DFT results

formula	space group	case	functional	remark	result
wz-Al<sub>0.75</sub>Sc<sub>0.25</sub>N with Si and compensating vacancies on 6.25% and 2.08% of the cation lattice sites, respectively	-	(0001) film, in-plane biaxial strain +1%, a single quasi-random Al<sub>32</sub>Sc<sub>12</sub>Si<sub>3</sub>N<sub>48</sub> configuration	PBEsol	the same calculation in HSE06 missed its lab check	calculated band gap (counting any defect levels) 2.69 eV
substitutional S on the Ni site at the NiAl(110)/Ru(0001) coincidence interface	-	preferred site, one solute per 0.93 nm², interface cell of 8:15 surface cells, relative rotation 30°, strain applied to Ru -0.2% and -2.2%	r²SCAN	an idealized interface, with no sites tried inside the Ru	smallest S-Ni spacing around the S solute 2.18 Å; smallest S-Ru spacing around the S solute 2.21 Å; smallest S-Al spacing around the S solute 2.54 Å; net atomic charge of the S solute (Bader) -1.05 e; Voronoi volume V<sub>V</sub> of solute S 12.8 Å^3
gaseous Sn(SH)4⁻	-	doublet, anion of: tetrakis(sulfanyl)tin	ωB97X-D3(BJ)	-	shortest Sn–S bond length (central atom to ligand) 2.453 Å; center-to-ligand d<sub>max</sub>(Sn–S) 2.578 Å; minimum bond angle θ(S–Sn–S) 91 deg; largest S–Sn–S bond angle 166 deg
diamond cubic silicon	-	tin–vacancy pair, spin-1 center with charge 0, near-D<sub>3d</sub> configuration	DD-PBE0 on HSE06 geometries	such values missed their lab check; the ground state is unsure; not corrected for spin contamination	ZFS parameter D (spin-spin only) 188 MHz; magnitude of the transverse zero-field splitting from dipolar spin-spin coupling alone 0.00 MHz
β-Si<sub>3</sub>N<sub>4</sub>(0001) with 6.0 surface NH<sub>2</sub> and 6.0 surface NH species per square nanometre	-	reaction N-H* + Ti(OiPr)4 → N-Ti(OiPr)3* + iPrOH (first ligand exchange), 1.50 nm² supercell	r²SCAN+rVV10	not checked against measurements	adsorption energy before reaction, E(adsorbed) − E(separated) -1.07 eV; energy change on going from the separated reactants to the separated products 0.05 eV; reaction energy ΔE, separated reactants → separated products, at the most favorable site found -0.07 eV; reaction energy from separated reactants to adsorbed products, before desorption -0.53 eV; desorption energy of the gaseous product 0.58 eV
NH<sub>2</sub>/OH/NH-terminated amorphous Si<sub>2</sub>N<sub>2</sub>O (1.7, 3.4 and 3.4 groups/nm², respectively)	-	reaction Ru(tmm)(CO)3 → Ru(tmm)(CO)2* + CO (Ru(tmm)(CO)3 = tricarbonyl(trimethylenemethane)ruthenium) at a full inhibitor layer of (dimethylamino)trimethylsilane (bound by SiMe3(NMe2) + H* → SiC3H9* + C2H7N; 2.5 per nm²), surface cell area 1.18 nm²	HSE06-D3(BJ)//r²SCAN+rVV10	not checked against measurements; a spectator ligand has slipped on or left its metal; its edge-sharing tetrahedra may be unusually reactive; one patch of a glass that a learned potential made; the slab has a lower form	reaction energy before product desorption, relative to the separated reactants 2.10 eV; ΔE<sub>r</sub> for non-interacting reactants going to non-interacting products 2.24 eV
the gas-phase ion-pair formation e⁻ + Si2H5Cl → SiH3SiHCl⁺ + H⁻ + e⁻	-	parent molecule: chlorodisilane	CCSD(T)//ωB97X-D3(BJ)	not checked against measurements	0 K thermochemical limit for the reaction 10.42 eV
an O vacancy near the interface of monoclinic HfO2(001) on amorphous SiO2	-	0.2 Å into the monoclinic HfO2 from interface 1, total charge +1, reaction: H in the O vacancy → the vacancy + H on a nearby anion	r²SCAN	one path at one site in one model; a route with other bond changes is lower; only H's modes are counted; not checked against measurements	ZPE correction to E<sub>a</sub>,fwd with ordinary hydrogen (protium) -0.077 eV; ΔE<sub>ZPE</sub>‡ (forward, D) -0.054 eV; ΔE<sub>ZPE</sub>,rev (H) -0.141 eV; ΔE<sub>ZPE</sub>,rev (D) -0.100 eV; ZPE(final state) − ZPE(initial state), H isotope 0.064 eV; ZPE(final state) − ZPE(initial state), D isotope 0.046 eV
aqueous conversion of [Zn(C3H3NS)(H2O)5]²⁺ (octahedral, singlet, ligand bound by 1 ring N) to [Zn(C3H3NS)(H2O)4]²⁺ (trigonal bipyramidal, singlet, ligand bound by 1 ring N)	-	balanced by liquid water; ligand, in any protonation state: thiazole	r²SCAN-D4/SMD//B3LYP-D4 with no outer waters	not checked against measurements	change in standard Gibbs free energy at 25 °C 13.8 kJ/mol
gas-phase dissociative ionization e⁻ + SbH2(OEt) → SbH(OEt)⁺ + H + 2 e⁻	-	-	ωB97M-V//ωB97X-D3(BJ)	not checked against measurements	0 K thermochemical limit for the reaction 10.35 eV
the gas-phase reaction TiCp(OtBu)3 → TiCp(OH)(OtBu)2 + Me2C=CH2	-	-	ωB97M(2)//PBE0-D3(BJ)	not checked against measurements	ΔH‡_298K for a single step 225.4 kJ/mol
beta-Ga2O3	C2/m	C on O's site, charge +3, spin 1/2, on the O site with 3 Ga at a mean 1.91 Å, about C1 symmetry, nucleus: C with 2 O at 1.37 to 1.40 Å and 1 Ga at 2.01 Å, part of the defect and with the most spin	HSE06	this charge is never the stable one	isotropic HFCC for ¹³C 125 MHz; dipolar part of the ¹³C hyperfine interaction, (A∥ − A<sub>iso</sub>)/2 69.3 MHz; Voronoi spin population of the atom 0.648 electrons; s-orbital spin population in the atom's PAW sphere 0.029 electrons; integrated p spin density inside the atomic PAW sphere 0.353 electrons
a-InGaZnO<sub>4</sub>	-	Ga atom (bonded to 4 O; 2.71 Å from the defect) at an O vacancy (charge +2; the missing O was bonded to 1 In and 2 Ga; nearest metals In at 2.1 Å, Ga at 2.6 Å, Ga at 2.7 Å, Ga at 2.8 Å and Zn at 3.0 Å)	HSE06 on r²SCAN geometries	such values missed their lab check; a learned potential made the glass; includes a lasting rearrangement of the glass	⁷¹Ga quadrupole coupling constant (C_Q) 26.6 MHz
wurtzite GaN	P63mc	Pt on Ga's site, charge 0, spin 3/2, about C3v symmetry, nucleus: Ga with 4 N at 1.94 to 1.96 Å, 5.21 Å from the atom with the most spin	PBEsol on HSE06 geometries	-	C<sub>Q</sub>(⁶⁹Ga) 2.96 MHz; Voronoi spin population of the atom 0.002 electrons
interstitial H near the interface of amorphous SiO2 on amorphous InGaZnO4 (model 2)	-	5.0 Å into the amorphous SiO2 from interface 2, bonded to 1 O at charge +1, bonded to 1 Si at charge -1	HISS	one site in one model; shallow levels aren't counted	only stable charge state within the gap of amorphous InGaZnO<sub>4</sub> 1 e
cobalt disilicide	No. 225	free-standing (111) slab, 1.23 nm thick,, 12 atomic layers thick, terminated on each side by Si 0.77 Å above the next Co plane before relaxation, ordered top-side N adsorption at 8.2×10¹⁴ atoms/cm²	r²SCAN	not checked against measurements; the adsorbed layer is unstable against desorbing as molecules	E<sub>ads</sub> per N atom (vs. ½ N<sub>2</sub>, negative = exothermic, ZPE excluded) 1.26 eV
atomic H adsorbed on Rh(111) precovered with 7.9 CO per nm²	-	1.01 nm² cell	RPBE//rev-vdW-DF2	the same calculation in rev-vdW-DF2 missed its lab check on clean surfaces	formation energy w.r.t. H<sub>2</sub> gas -0.18 eV; change in E<sub>ads</sub> with respect to the pristine surface (positive = less strongly bound) 0.19 eV
zinc-blende Si<sub>0.5</sub>Ge<sub>0.5</sub>	No. 216	silicon vacancy, an ordered alloy, charge -3, spin 1/2, about C2v symmetry, nucleus: Ge with 3 Si at 2.43 to 2.47 Å, with the most spin, mean of 2 alike	PBEsol on HSE06 geometries	-	Voronoi spin population of the atom 0.135 electrons
CH<sub>3</sub>CH(CH<sub>3</sub>)NCCH<sub>2</sub> on the Al/Ni-terminated (110) surface of NiAl	-	-	detailed balance with unit sticking on rev-vdW-DF2	this method missed its lab check on binding energies	log10 k<sub>des</sub>(200 °C) in s⁻¹ 0.1; log10 k<sub>des</sub>(300 °C) in s⁻¹ 3.4; log10 k<sub>des</sub>(400 °C) in s⁻¹ 5.7
bare tungsten(110)	-	MoO2Cl2 adsorbed on a full inhibitor layer of acetylacetone (enol) (bound by Hacac → C5H7O2* + ½ H2; 2.7 per nm²), less one molecule per cell,, surface cell area 1.48 nm²	transition-state theory on optB88-vdW//r²SCAN+rVV10	not checked against measurements; its electronic state is in doubt; with estimated vibrations	Arrhenius activation energy for molecular desorption (400 °C) 4.83 eV; decadic logarithm of the molecular desorption rate constant in s⁻¹ at 250 °C -28.6; decadic logarithm of the molecular desorption rate constant in s⁻¹ at 400 °C -18.1; decadic logarithm of the molecular desorption rate constant in s⁻¹ at 550 °C -11.6
gallium zinc oxide (amorphous, 1 Ga per 2 Zn)	-	Zn atom (with a share of the trapped electrons; neighbours O at 1.95, 1.98 and 1.98 Å; nearest metal Zn at 2.59 Å; 2.32 Å from the defect) at interstitial H (charge -1; as a hydroxyl; nearest metals Zn at 2.3 Å, Zn at 2.4 Å, Ga at 2.6 Å, Ga at 2.6 Å and Ga at 2.9 Å)	r²SCAN	such values missed their lab check; a learned potential made the glass; metals trap two of the electrons, and in HSE06 such forms are almost never as stable as charge +1	C_Q(⁶⁷Zn) 18.1 MHz; quadrupole asymmetry parameter η 0.56
zinc-blende indium phosphide	-	tantalum-on-indium substitution, net charge +2 per defect, number density 1 x 10^20/cm^3, scattering by free charge carriers excluded	PBEsol (partly with r²SCAN force constants) + T-matrix and Boltzmann transport	the same calculation in r2SCAN missed its lab check on dopants that give free carriers; the defect's scattering is probably a little low; from a small supercell, whose images affect the defect strongly	average rate of phonon scattering by defects at 0.5 THz 0.10 ns⁻¹; average rate of phonon scattering by defects at 1 THz 3.4 ns⁻¹; average rate of phonon scattering by defects at 1.5 THz 46 ns⁻¹; average rate of phonon scattering by defects at 2 THz 65 ns⁻¹; average rate of phonon scattering by defects at 3 THz 33 ns⁻¹
bare bixbyite In2O3(111)	-	O atom (in ClMoO2; bonded to Mo, and to In of the surface; one of 2 alike) of the adsorbed product of the step MoO2Cl2 → MoO2Cl* + Cl*, coverage 0.56 per nm²	r²SCAN ΔSCF on r²SCAN+rVV10 geometries	not checked against measurements; the product may have lower forms	O 1s binding energy shift relative to O bonded to Mo in gas-phase MoO<sub>2</sub>Cl<sub>2</sub> -1.90 eV; O 1s binding-energy shift excluding final-state relaxation, relative to O bound to Mo in gaseous MoO<sub>2</sub>Cl<sub>2</sub> -0.52 eV; O 1s core-level shift minus its initial-state part, relative to O bonded to Mo in gas-phase MoO<sub>2</sub>Cl<sub>2</sub> -1.38 eV
amorphous In-Ga-Zn-O (In:Ga:Zn = 1:3:6)	-	O atom (neighbours Zn at 1.93 Å (which has 4 O), Zn at 1.96 Å (4 O), Zn at 2.03 Å (5 O), In at 2.21 Å (5 O)), melt-quench model no. 3, without defects, 1 eV smearing, energy calibration from the experimental ZnO peak position	r²SCAN with half a core hole	such values missed their lab check; a learned potential made the glass	O K-edge absorption threshold (taken at a cross-section of 0.25 Mb) 531.90 eV; intensity-weighted mean energy of the O K-edge absorption (528–548 eV) 539.00 eV; energy of the 1st of 3 peaks in the oxygen K-edge X-ray absorption spectrum 536.5 eV; energy of the 2nd of 3 maxima in the oxygen K-edge X-ray absorption spectrum 538.7 eV; energy position of peak 3 of 3 in the O K-edge absorption spectrum 542.6 eV